Q: What does r²SCAN-L give for CsCl-type TiNi?
A: The spectral reflectance at 589 nm is 38.97 %, the n(589 nm) is 3.642, the extinction coefficient at 589 nm is 1.524, the n(193 nm) is 1.235 and the extinction coefficient at 193 nm is 2.036.

Task: estimate the optB88-vdW result for Pb4CGe3 (space group P3m1, no. 156).
Answer: cell volume per atom 28.3 Å^3/atom

Task: estimate the DFT-r2SCAN result for In5AlP5Bi (space group P3m1, no. 156).
Answer: crystal density 5.016 g/cm³, ⟨dNN⟩ 2.539 Å, lattice parameter a 4.203 Å, cell parameter along the c axis 20.88 Å and average nearest-neighbor distance at the 4-coordinate Bi site 2.819 Å

Task: estimate the DFT-r2SCAN result for Zr3Ti2Si3 (space group Cmcm) (+0.5% biaxial strain in the (100) plane).
Answer: lattice parameter a 3.771 Å, lattice constant b 11.35 Å, cell parameter along the c axis 13.45 Å, crystal density 5.234 g/cm³, ⟨dNN⟩ 2.605 Å and smallest first-neighbour distance of zirconium 2.791 Å

Q: What does DFT (LDA) give for Co3NbGe2 (space group P4/mmm, no. 123)?
A: The electronic density of states near the Fermi level (within about 0.2 eV) is 0.944 states/eV per atom.

Q: What does DFT-PBEsol give for Ru4MnGe3 (space group I4/mmm, no. 139)?
A: The compression modulus is 243 GPa.

Q: What does DFT-PBEsol give for PtCo7 (space group Fm-3m, no. 225) (biaxial ε∥ = +2%, (001) plane)?
A: The electronic density of states near the Fermi level (within about 0.2 eV) is 1.175 states/eV per atom, the spin polarisation in the vicinity of the Fermi level is -73.76 %, the maximum site-projected spin moment is 1.814 μB and the average in-plane normal stress (+ tensile, − compressive) is 5.450 GPa.

Q: What does DFT-PBEsol give for Y2IrPd3 (space group R-3m) (remark: without LO-TO splitting)?
A: The highest optical phonon frequency at Γ is 277 cm⁻¹.

Q: What does DFT-PBEsol give for ZnAg2O4 (space group Fd-3m, no. 227) (remark: doubtful: a missing or small moment may come from starting with too little spin, or none)?
A: The electronic density of states near the Fermi level (within about 0.4 eV) is 1.028 states/eV per atom.

Task: estimate the GLLB-SC result for Zn2HgS2Te (space group I-4m2).
Answer: effective mass of electrons 0.10 mₑ

Task: estimate the DFT-HSE06 result for Mn2CrSnS6 (space group R3).
Answer: calculated bandgap 0.00 eV

Task: estimate the DFT-r2SCAN result for Bi2Cu2AuNi3 (space group Amm2, no. 38).
Answer: cell volume per atom 15.9 Å^3/atom